DFT results

When an N atom (in C2H6N; bonded to 2 C, and to Si of the surface) of reacted Zr(NMe2)4 (split into C6H18FN3Zr (with F from the slab, with no bond to the surface) and C2H6N (on Si)) on β-Si3N4(0001) surface with 6.0 F and 6.0 NH per nm² (coverage 0.67 per nm²) is calculated with r2SCAN ΔSCF on r2SCAN+rVV10 geometries (remark: its lab check passed, but had no case like this; other products may be lower), the core-level N 1s binding energy (from the vacuum level of the adsorbate-free surface, calibrated to one measured line) is 403.80 eV, the core-level N 1s binding-energy shift (relative to the substrate's own line) is 1.08 eV, the initial-state part of the N 1s shift (relative to the substrate's own line) is 0.69 eV and the final-state (screening) part of the N 1s shift (relative to the substrate's own line) is 0.39 eV.
When H interstitial in amorphous In-La-O (In:La = 5:1) (charge -1, as a hydroxyl whose O is bonded to In at 2.13 Å, In at 2.43 Å, La at 2.50 Å, with the next O 1.6 Å from H) is calculated with r²SCAN (remark: a learned potential made the glass; this method's wavenumbers just missed their lab check), the harmonic O-H stretch wavenumber is 3098 cm-1, the O-H bond length is 0.993 Å and the Bader charge of H is 0.60 e.
We ran r²SCAN on a Zn atom (bonded to 4 O; 2.59 Å from the defect) at interstitial H (charge +1; as a hydroxyl; nearest metals Zn at 2.6 Å, In at 2.7 Å, In at 3.0 Å, In at 3.0 Å and In at 3.0 Å) in a-InGaZnO (In:Ga:Zn = 2:1:1) (remark: such values missed their lab check; a learned potential made the glass; includes a lasting rearrangement of the glass; the sign means little, as η is near 1) and found that its quadrupole coupling C_Q of ⁶⁷Zn is -16.6 MHz and its field-gradient asymmetry η is 0.95.
We ran rev-vdW-DF2 on the reaction acac* → CH3C(O)CC(CH3)O* + H* on Co/Si-terminated CoSi2(110) (acac: acetylacetonate) and found that its C-H distance in the transition state (breaking bond) is 1.88 Å, its magnitude of the transition state's imaginary frequency (rigid slab) is 577 cm-1, its net Bader charge on the adsorbate in the transition state is -2.37 e and its zero-point correction to the forward barrier is -0.17 eV.
We ran PBEsol on HSE06 geometries on N_O-N_O in N2OSi2 (Cmc21, orthorhombic) (charge -1, spin 1/2, about Cs symmetry, nucleus: N with 3 Si at 1.72 to 1.73 Å, 2.65 Å from the atom with the most spin, mean of 2 alike) (remark: this charge is never the stable one) and found that its isotropic ¹⁴N hyperfine coupling a is 6.99 MHz, its axial ¹⁴N hyperfine coupling b (A∥ = a + 2b) is 3.31 MHz, its quadrupole coupling eQVzz/h of ¹⁴N is -1.67 MHz and its net spin on the atom (in its Voronoi cell) is 0.063 electrons.
When the reaction Ru(C6H6)(chd)* → Ru(cyclo[CH2CHCHCHCHCH])(C6H6)* + H* on Ru(10-15) precovered with 5.9 NH per nm² (1.69 nm² cell, chd: 1,3-cyclohexadiene) is calculated with r2SCAN+rVV10//rev-vdW-DF2 (remark: the same calculation in rev-vdW-DF2 missed its lab check on clean surfaces' barriers; the layer rearranges into a higher form than its reference, and a lower one may exist; the barrier may be far too high, as the path may not begin at the reactant's lowest pose; the search may have missed a lower arrangement of the layer; DFT didn't follow the whole path), the activation barrier from the adsorbed reactant is 0.89 eV.
When the aqueous oxidation of the Si-Si bond of Si(BH3⁻)(SiH3)(OH)-SiH3 (a cluster model of silicon with boron) by peracetic acid (3 further explicit waters, etchant at 1 mol/L, one-step oxidation) is calculated with ωB97M-V/SMD//B3LYP-D4 (remark: this method missed its lab check), the Gibbs energy of the transition state relative to the separated reactants (2 Si-O bonds form, Si-Si breaks, O-O breaks and 2 H transfers, 25 °C) is 94.7 kJ/mol.
We ran r2SCAN ΔSCF on HSE06 geometries on an O atom (bonded to 3 Al at 1.81 to 1.88 Å; 4.8 Å into the amorphous Al2O3 from the interface) in a stack of a-Al2O3/a-InGaZnO4 stack (remark: atoms' shifts narrowly missed their lab check; one small model of the interface) and found that its core-level O 1s binding-energy shift (relative to the mean line inside the amorphous Al2O3) is -0.48 eV.